First-principles data

According to GGA-PBEsol, a Mn-on-Ga substitution (next to 3 N and 1 P) in Ga$_3$N$_2$P (#146) (1/24 substitution) has a calculated largest gap near E$_F$ of 0.241 eV and a calculated E$_{LUMO}$ − E$_{HOMO}$ of 0.241 eV.